Simulation summary

formula	space group	system	functional	remark	result
(CH₃)₃CNH₂ adsorbed on the Ir(111) surface with 3.1 preadsorbed acetylacetonate ligands per nm²	-	1.61 nm² cell, acac: acetylacetonate	rev-vdW-DF2	this method missed its lab check on clean surfaces; the layer rearranges into a higher form than its reference, and a lower one may exist; the layer has a lower arrangement that the search missed; the search may have missed a lower arrangement of the layer; the clean surface's cell may differ in width	change in adsorption energy relative to the clean surface (positive = weaker binding) 1.13 eV
bare Ta(110)	-	surface Ta atom (bonded to 10 Ta, and to C of the adsorbate; level with the adsorbate-free surface's top heavy atom; one of 3 alike) beside intact adsorbed aniline, coverage 0.81 per nm²	RPBE ΔSCF on r²SCAN+rVV10 geometries	its lab check passed, but had no case like this	BE(Ta 4f7/2) relative to the Fermi edge with single-line experimental calibration 21.98 eV; ΔBE(Ta 4f7/2) vs. the substrate peak 0.41 eV
gas-phase dissociative ionization e⁻ + In(NMe2)2 → In(NMe2) + NMe2⁺ (rearranged) + 2 e⁻	-	-	ωB97M-V//ωB97X-D3(BJ)	not checked against measurements	thermochemical threshold at 0 K 6.35 eV
W	Im3̄m	[01̄1] step (for a miscut toward (100)) on the (211) surface, unreconstructed, one layer high, from the vicinal (833) surface with terraces 10.0 Å wide, mean over the W atoms with 8 neighbours within 3.28 Å	DFT (PBEsol)	-	displacement Δz from the ideal bulk site along the outward normal of the vicinal surface -0.16 Å; mean bond strain with respect to the bulk crystal -2.7 %; centroid of the occupied d-projected DOS with respect to E_F -2.25 eV
OH-terminated α-cristobalite SiO₂(101) with 4.9 single Si-OH groups per nm²	-	band of the antisymmetric Hf-Cl stretch of Cl bonded to Hf (one mode per cell) at the reacting site after the step Sn-O-H* + HfCl4 → Sn-O-HfCl3* + HCl (earlier: SnCl4 binds at O-H and loses Cl as HCl, then H2O replaces the grafted group's Cl with OH, releasing HCl (three times)), 1.6 nm² cell	DFT (PBEsol)	not checked against measurements; the product may have lower forms; less sure, as it couples to atoms that were held	IR band intensity per simulation cell (electric field along the surface normal) 0.1 km/mol
gaseous Se(SiMe3)F	-	name: fluoro(trimethylsilyl)selenium	binary-encounter-Bethe (BEB) theory on G0W0 levels//ωB97X-D3(BJ)	not checked against measurements	10 eV total electron ionisation (EI) cross-section 0.211 Å²; 12 eV total electron ionisation (EI) cross-section 0.888 Å²; 15 eV total electron ionisation (EI) cross-section 2.55 Å²; 20 eV total electron ionisation (EI) cross-section 6.68 Å²; 30 eV total electron ionisation (EI) cross-section 12.5 Å²; 50 eV total electron ionisation (EI) cross-section 17.0 Å²
alpha-WB	I41/amd	-	r²SCAN+SOC	not checked against measurements	Sharvin conductance per unit area through the (001) plane 0.543 ×10¹⁵ S/m²; Sharvin conductance per unit area through the (100) plane 0.749 ×10¹⁵ S/m²; Sharvin conductance per unit area through the (110) plane 0.719 ×10¹⁵ S/m²; Sharvin conductance per unit area through the (101) plane 0.746 ×10¹⁵ S/m²; Sharvin conductance per unit area through the (111) plane 0.718 ×10¹⁵ S/m²; ⟨G/A⟩ in the ballistic limit, averaged over all plane normals 0.689 ×10¹⁵ S/m²
(2×1)-reconstructed silicon (100) surface with one chlorine atom bonded to each dimer atom	-	one impact of a neutral 50 eV Ar atom, incident at 55° from the normal, on a line that passes 0.91 Å from Cl 1.9 Å above the top and 1.65 Å from Si 1.2 Å below the top, slab at 0 K, depths below the host's highest atom, negative above it	r²SCAN molecular dynamics	one trajectory, not a mean	projectile d_NN (t = 344.4 fs) 4.16 Å
Pca21 La:HfO₂ (12.5% La on the cation sublattice, 3.12% compensating V_O on the O sublattice, dopants filling adjacent (001) cation planes in sequence)	-	stress-free, Hf28La4O62 cell, single domain, axis 1 the long one and 3 along the polarization as counted from fluorite	r²SCAN+rVV10	not checked against measurements; the polar phase is strongly distorted	elastic stiffness constant C44 76 GPa; elastic stiffness constant C55 71 GPa; elastic stiffness constant C66 93 GPa
amorphous InZnO_x (In/Zn = 1/1)	-	O atom (bonded to 2 In and 2 Zn; 3.35 Å from the defect) (the lower in coupling of 2 such) at an O vacancy (charge 0; the missing O was bonded to 1 In and 2 Zn; nearest metals Zn at 1.7 Å, In at 1.8 Å, Zn at 2.3 Å, Zn at 3.4 Å and Zn at 3.5 Å)	LAK on r²SCAN geometries	such values missed their lab check; a learned potential made the glass; the structure isn't a minimum in HSE06	¹⁷O QCC (C_Q) -1.09 MHz
amorphous oxide with a metal composition of In:Ga:Zn = 2:3:1	-	O atom (bonded to 2 In and 2 Ga; 2.70 Å from the defect) at interstitial H (charge -1; as a hydroxyl; nearest metals Ga at 2.4 Å, Ga at 2.5 Å, In at 2.6 Å, Ga at 2.7 Å and In at 2.9 Å)	DFT (r2SCAN)	not checked against measurements; a learned potential made the glass; it may ionize in a larger cell; metals trap two of the electrons, and in HSE06 such forms are almost never as stable as charge +1; without the cell's charged background, about 0.2 eV higher per unit of positive charge; with the core hole its sign may differ	O 1s binding energy shift without final-state effects, relative to the O average in the defect-free film 0.47 eV; initial-state O 1s core-level shift (CLS) from the same atom's binding energy in the pristine structure -0.21 eV
CuI	F4̄3m	in shear on (111) along [1-10], other stresses relaxed	DFT (r2SCAN)	on a coarse k-mesh that may miss the band edges	band-gap energy at the highest point of the r2SCAN stress–strain curve 1.44 eV
Fe_Ga near the Al₂O₃/GaN(0001) interface	-	3.4 Å into the GaN from interface 1, the Ga face, (0001), of GaN against Al2O3	HISS	one site in one model; shallow levels aren't counted	energetically favoured charge state with E_F at the top of the GaN valence band 0.00 e; stable defect charge state at E_F = E_C of GaN -1 e
4H-SiC	P63mc	Sc on Si's site next to Sc on Si's site, 4H polytype, charge -1, spin 1/2, on the quasi-cubic site of Si and the quasi-cubic site of Si, about C1 symmetry, nucleus: Sc with 4 C at 2.09 to 2.13 Å, part of the defect, 2.12 Å from the atom with the most spin	PBEsol on HSE06 geometries	not checked against measurements; the sign means little, as η is near 1	C_Q(⁴⁵Sc) -11.6 MHz
2H-WSe₂ (P63/mmc) substitutionally doped with oxygen to 6.7×10²⁰ cm⁻³ (2.08% of the selenium sites)	-	bulk layered crystal, periodic array of neutral dopants, at the undoped r2SCAN+rVV10 lattice, no spin-orbit coupling	HSE06 on r²SCAN+rVV10 geometries	not checked against measurements	energy shift on doping of the lowest component of the split conduction band minimum 0.024 eV; lowest-sublevel spectral weight of the split conduction band minimum (CBM) 72 %; shift with doping of the next-to-lowest level of the split conduction band minimum (CBM) 0.076 eV; spectral weight of the second-lowest level of the split conduction band edge 12 %; doping-induced shift of the third-lowest sublevel of the split conduction band edge 0.150 eV; spectral weight of the third-lowest level of the split bottom of the conduction band 13 %
gaseous MgCp(SiH3)	-	name: (cyclopentadienyl)(silyl)magnesium	binary-encounter-Bethe (BEB) theory on Hartree-Fock orbitals with an ωB97M-V threshold	not checked against measurements	k_iz (Maxwellian, T_e = 2 eV) 9.2e-16 m³/s; k_iz (Maxwellian, T_e = 3 eV) 6e-15 m³/s; k_iz (Maxwellian, T_e = 5 eV) 3.3e-14 m³/s; k_iz (Maxwellian, T_e = 10 eV) 1.5e-13 m³/s
gaseous InMe2(NHtBu)	-	name: (tert-butylamido)dimethylindium	G0W0@ωB97X-D3(BJ)//ωB97X-D3(BJ)	not checked against measurements	BE of occupied level 2 (levels counted from the highest, degeneracies grouped) 9.4 eV; BE of occupied level 3 (levels counted from the highest, degeneracies grouped) 10.1 eV; BE of occupied level 4 (levels counted from the highest, degeneracies grouped) 11.7 eV; BE of occupied level 5 (levels counted from the highest, degeneracies grouped) 12.8 eV; BE of occupied level 6 (levels counted from the highest, degeneracies grouped) 12.9 eV; BE of occupied level 7 (levels counted from the highest, degeneracies grouped) 13.7 eV
β-Ga₂O₃	C2/m	zinc–vacancy complex (Zn_Ga–V_O), charge 0, spin 1/2, on the O site with 3 Ga at a mean 1.91 Å and the Ga site with 6 O at a mean 2.00 Å, about C1 symmetry, nucleus: Ga with 5 O at 1.91 to 1.98 Å, 3.51 Å from the atom with the most spin	PBEsol on HSE06 geometries	this charge is never the stable one	⁶⁹Ga nuclear quadrupole coupling eQV_zz/h 30.0 MHz; atomic spin population (Voronoi partitioning) 0.057 electrons
zinc-blende InP	-	carbon–cadmium complex (C_P–Cd_In), charge -1, spin 1/2, about C3v symmetry, nucleus: In with 1 C at 2.23 Å and 3 P at 2.59 to 2.61 Å, 2.23 Å from the atom with the most spin, mean of 3 alike	r²SCAN on HSE06 geometries	-	atomic spin population (Voronoi partitioning) -0.005 electrons
O interstitial near the amorphous HfO₂/amorphous InGa₃Zn₂O₈ interface	-	1.0 Å into the amorphous InGa3Zn2O8 from interface 2, bonded to 1 Hf + 1 In + 2 O at charge +2, bonded to 2 Hf + 1 In at charge -2	TASK	one site in one model; one charge is only metastable; not converged with the cell's size; the same calculation in HSE06 missed its lab check	E_t − E_v (+2/+1), a-InGa₃Zn₂O₈ -1.02 eV
gaseous RuH(hfac)(CO)2	-	name: dicarbonyl(hexafluoroacetylacetonato)hydridoruthenium	G0W0@ωB97X-D3(BJ)//ωB97X-D3(BJ)	not checked against measurements	BE of occupied level 13 (levels counted from the highest, degeneracies grouped) 16.0 eV; BE of occupied level 14 (levels counted from the highest, degeneracies grouped) 16.1 eV; BE of occupied level 15 (levels counted from the highest, degeneracies grouped) 16.3 eV; BE of occupied level 16 (levels counted from the highest, degeneracies grouped) 16.4 eV; BE of occupied level 17 (levels counted from the highest, degeneracies grouped) 16.8 eV; BE of occupied level 18 (levels counted from the highest, degeneracies grouped) 17.0 eV
freestanding (111)-oriented ZrO₂ thin film 6 cation layers thick, cut from the ferroelectric orthorhombic Pca2_1 phase	-	polar axis c, with 1 × (OH⁻ added on the positive face and H⁺ added on the negative face), doped with 1 Sr for Zr and 1 O vacancy per 46 Å² cell, dopants in the outermost cation layer at the polarization's negative face	r²SCAN+rVV10	not checked against measurements; includes a lasting rearrangement of the host	average effective coordination number of Sr 6.6; mean Sr bond distance 2.508 Å; ⟨q_Bader⟩ of Sr 1.64 e; d_min(Sr–V_O) 1.90 Å; mean bond-vector change far from the dopant atoms 0.01 Å
the reaction Rh(hfac)(CO)2* → Rh(CF3C(O)CC(CF3)O)(CO)2* + H* on Rh(211) precovered with 11.2 B per nm²	-	1.78 nm² cell, hfac: hexafluoroacetylacetonate	harmonic transition-state theory on RPBE//rev-vdW-DF2	the surface itself rearranges; may be too fast, as any rise to the separated fragments isn't counted	log10(k_1/s⁻¹), forward step, T = 200 °C -1.8; log10(k_1/s⁻¹), forward step, T = 300 °C 0.8; log10(k_1/s⁻¹), forward step, T = 400 °C 2.5; log10 of the reaction probability per incident gas molecule at 300 °C -13.8
OH adsorbed on bare anatase TiO2(001)	-	coverage 0.78 per nm², intact	HSE06-D3//r²SCAN+rVV10	not checked against measurements; the real surface's reconstruction is left out; the surface is metastable, as it has a lower form; a bond of the surface opens	ΔE_ads (negative means binding) -2.45 eV
Si2N2O	Cmc21	Ni on Si's site, charge 0, spin 2, about C1 symmetry, nucleus: Ni with 1 O at 1.77 Å and 3 N at 1.84 to 1.90 Å, part of the defect and with the most spin	DD-PBE0 on HSE06 geometries	-	atomic spin population (Voronoi partitioning) 2.090 electrons
wurtzite-type Al₀.₆₇Sc₀.₃₃N(0001) capacitor with Ti-terminated TiN(111) electrodes at zero bias	-	8 cation planes thick, ordered alloy with zigzag chains of the rarer cation, rock-salt TiN strained to fit the film, abrupt single-domain model, with Pt in place of the metal of the electrode's first plane at its top interface	TASK on r²SCAN+rVV10 geometries	not checked against measurements; the electrode is strained by up to 5.6%; an electrode reconstructed; such voltages were far off in lab checks, mostly with the wrong sign	built-in potential difference at zero D field (electron SBH, top minus bottom) 0.88 V
ordered In₀.₅Al₀.₅P	P4̄m2	interstitial magnesium atom	hybrid DFT (HSE06)	a further charge may be stable; a lower state may be missing; the guest may have taken a host atom's site; this method missed its lab check	minimum stable charge state 0.00 e
(CH₃)₂NNH₂* → CH₃N(CH₂)NH₂* + H* on Ru(0001) precovered with 11.8 F/nm²	-	1.02 nm² cell	rev-vdW-DF2	this method missed its lab check on clean surfaces' barriers; the barrier may be too high, as the path starts above the reactants' lowest state	barrier height from the adsorbed reactant to the transition state 0.84 eV; ΔE_TS relative to the clean surface (gas-phase reference for both) -0.11 eV
bare MgO(100) surface	-	F atom (bonded to 2 Mg of the surface) of reacted XeF2 (split into Xe (with no bond to the surface) and 2 × F (on Mg)), coverage 0.71 per nm²	r²SCAN+rVV10	other products may be lower	distance from F to the nearest surface Mg atom 1.96 Å; F-Mg bond length to surface (max) 2.05 Å; z − z(top heavy atom of the adsorbate-free surface) 2.0 Å
MoS2	-	recoiling Mo atom, 2H polytype, bonded to 6 S, 150-atom cell at 0 K, at r2SCAN+rVV10's lattice, kicked along [0.69 0.31 -1 -0.51], 31° from pointing at a bonded neighbour, on a line that passes 1.2 Å from the S atom 2.1 Å ahead, one trajectory after a recoil of 22.6 eV	HSE06 on r²SCAN geometries	not checked against measurements	excess potential energy ΔE_pot over the pristine lattice at the trajectory's highest-energy snapshot 18.36 eV
fully strained Si₀.₅Ge₀.₅ on Si(001)	-	Ge vacancy (charge -2; 3.5 Å into the Si0.5Ge0.5 from the interface; nearest its centre are Si at 1.2 Å, Si at 2.1 Å and Ge at 2.1 Å) in a stack	PBEsol on HSE06 geometries	atoms' shifts narrowly missed their lab check; one small model of the interface	defect-induced Ge 2p core-level binding energy shift (initial-state approximation, mean of 2 atoms at 3.8 Å from the defect centre) -0.34 eV; initial-state contribution to the defect-induced Si 2p binding-energy shift of an atom 3.8 Å from the defect's center -0.46 eV; defect-induced Ge 2p core-level binding energy shift (initial-state approximation, mean of 2 atoms at 3.9 Å from the defect centre) -0.48 eV; defect-induced Si 2p core-level binding energy shift (initial-state approximation, mean of 2 atoms at 3.9 Å from the defect centre) -0.52 eV; initial-state contribution to the defect-induced Si 2p binding-energy shift of an atom 4.0 Å from the defect's center -0.51 eV; initial-state contribution to the defect-induced Si 2p binding-energy shift of an atom 4.4 Å from the defect's center -0.34 eV
clean Mo(110)	-	O atom (bonded to C and Ti, and to Mo of the surface; one of 4 alike) of intact adsorbed Ti(OMe)4, coverage 0.89 per nm²	r²SCAN+rVV10	-	O-C bond distance 1.42 Å; O-Ti bond distance 2.00 Å; oxygen–molybdenum bond distance to the surface 2.14 Å; z − z(top heavy atom of the adsorbate-free surface) 2.3 Å